Computed values

Compound & Case & Method & Remark & Result \\
\hline
near-interface Al-O bond in amorphous Al2O3/SnO(001) & 0.4 Å into the amorphous Al2O3 from interface 1, total charge 0, reaction: Al-O + H2 → Al-H + H-O & HSE06+D3(BJ) & one path at one site in one model; an end point may not be fully relaxed; may include a change elsewhere in the stack; not checked against measurements & forward activation energy 0.35 eV \\
a Si dangling bond (backed by three O) near the interface of SiO2 on Si(001) & 3.1 Å into the amorphous SiO2 from interface 1, total charge 0, reaction: Si• + HCl → Si-Cl + H & r2SCAN+rVV10 & one path at one site in one model; not checked against measurements & forward activation energy 0.46 eV; activation energy for the reverse reaction, E_a,r 0.75 eV; reaction energy, ΔE -0.29 eV \\
regular Si-Ge bond near the interface of SiO2 on Ge(001) & 0.2 Å into the amorphous SiO2 from interface 2, total charge 0, reaction: Si-Ge + HF → Si-F + H-Ge & HSE06 & one path at one site in one model; an end point may not be fully relaxed; more than one step, with one saddle converged; the path dips below its start; not checked against measurements & forward activation energy 1.51 eV \\
normal Si-Si bond close to the SiO2/Si0.25Ge0.75(001) interface, with the Si0.25Ge0.75 relaxed & 0.7 Å into the Si0.25Ge0.75 from interface 2, total charge 0, reaction: Si-Si + H2O → Si-OH + H-Si & HSE06 & one path at one site in one model; the bonds that change differ from those named; the reactants have a lower arrangement; not checked against measurements & forward activation energy 1.89 eV; reaction energy, ΔE 0.35 eV \\
a Si dangling bond (backed by two Si and one O) near the interface of HfSiO4 on Si(001) & 0.7 Å into the Si from interface 1, the upper (001) face of Si against HfSiO4, total charge 0, reaction: Si• + HF → Si-F + H & r2SCAN & one path at one site in one model; the released atom ends up bonded, not free; not checked against measurements & forward activation energy 0.97 eV; activation energy for the reverse reaction, E_a,r 1.85 eV; reaction energy, ΔE -0.88 eV \\
near-interfacial V_O center in the SiO2 (amorphous)/β-Ga2O3(-201) stack & 1.7 Å into the β-Ga2O3 from interface 1, total charge 0, reaction: the O vacancy + H2 → 2 H on its cations & HISS & one path at one site in one model; not checked against measurements & forward activation energy 0.93 eV; activation energy for the reverse reaction, E_a,r 2.32 eV; reaction energy, ΔE -1.39 eV \\
dangling bond on an As atom bonded to two Ga and one As, near the interface of Al2O3 deposited on the As-terminated GaAs(001) surface & 1.2 Å into the GaAs from interface 1, the upper As-terminated (001) face of GaAs against Al2O3, total charge 0, reaction: As• + H2O → As-OH + H & r2SCAN & one path at one site in one model; the released atom ends up bonded, not free; not checked against measurements & forward activation energy 0.86 eV; activation energy for the reverse reaction, E_a,r 0.97 eV; reaction energy, ΔE -0.11 eV \\
twofold-coordinated N with a dangling bond (bonded to two Si) near the Si3N4/Si(001) interface & 3.0 Å into the amorphous Si3N4 from interface 1, total charge 0, reaction: N-H → bare N + H on a nearby anion & HSE06 & one path at one site in one model; not checked against measurements & forward activation energy 1.99 eV; activation energy for the reverse reaction, E_a,r 1.10 eV; reaction energy, ΔE 0.89 eV \\
regular O atom near the interface of Al2O3 on As-terminated In0.5Ga0.5As(001) & 1.0 Å into the amorphous Al2O3 from interface 1, the upper As-terminated (001) face of In0.5Ga0.5As against Al2O3, total charge +1, reaction: H in a bond of the channel → H on the interface's O & HSE06 & one path at one site in one model; not checked against measurements & forward activation energy 0.70 eV; activation energy for the reverse reaction, E_a,r 0.51 eV; reaction energy, ΔE 0.19 eV \\
•Si≡SiO2 dangling-bond center close to the interface between SiO2 and (110)-oriented Si0.75Ge0.25 biaxially strained to Si & 1.4 Å into the amorphous SiO2 from interface 1, total charge 0, reaction: Si-F + H2O → Si-OH + HF & HSE06 & one path at one site in one model; an end point may not be fully relaxed; the path dips below its start; the reactants have a lower arrangement; not checked against measurements & forward activation energy 0.49 eV; reaction energy, ΔE -0.48 eV \\
Si0.5Ge0.5(001)/SiO2 interface with Si0.5Ge0.5 pseudomorphically strained to Si & Si dangling bond (backed by two Si and one Ge, a model of the Pb1 centre) near the interface, 1.0 Å into the Si0.5Ge0.5 from interface 1, total charge 0, reaction: Si• + NH3 → Si-NH2 + H & r2SCAN+rVV10 & one path at one site in one model; the bonds that change differ from those named; the released atom ends up bonded, not free; not checked against measurements & forward activation energy 1.68 eV \\
Si• with Ge, O and Si back bonds near the interface of HfO2/SiO2 on Si0.5Ge0.5(001) coherently strained to Si & 0.7 Å into the Si0.5Ge0.5 from interface 1, the upper (001) face of Si0.5Ge0.5 against SiO2, total charge 0, reaction: Si-H → H in one of that atom's back bonds & HSE06 & one path at one site in one model; this method missed its lab check & forward activation energy 2.19 eV \\
vacant S site near the amorphous Al2O3/monolayer MoS2 interface & 1.5 Å into the monolayer MoS2 from interface 2, total charge +1, reaction: H in the S vacancy → the vacancy + H on a nearby anion & HISS & one path at one site in one model; not checked against measurements & forward activation energy 1.67 eV; activation energy for the reverse reaction, E_a,r 3.19 eV; reaction energy, ΔE -1.52 eV \\
O vacancy near the o-Hf0.5Zr0.5O2(100)/a-Al2O3 interface & 0.1 Å into the orthorhombic Hf0.5Zr0.5O2 from interface 2, total charge +1, reaction: H in the O vacancy → the vacancy + H on a nearby anion & HSE06 & one path at one site in one model; the reactants have a lower arrangement; not checked against measurements & forward activation energy 3.03 eV \\
a Si dangling bond (backed by two N and one O) near the interface of Si4O5N2 on Si(001) & 4.1 Å into the amorphous Si4O5N2 from interface 1, total charge 0, reaction: Si-H + HCl → Si-Cl + H2 & HSE06 & one path at one site in one model; not checked against measurements & forward activation energy 0.68 eV; activation energy for the reverse reaction, E_a,r 0.65 eV; reaction energy, ΔE 0.02 eV \\
vacant O site near the boundary between Al2SiO5 and GaN(0001) & 0.8 Å into the amorphous Al2SiO5 from interface 1, the Ga face, (0001), of GaN against Al2SiO5, total charge 0, reaction: the O vacancy + H2 → 2 H on its cations & HSE06 & one path at one site in one model; the reactants have a lower arrangement; not checked against measurements & forward activation energy 0.39 eV; reaction energy, ΔE -0.83 eV \\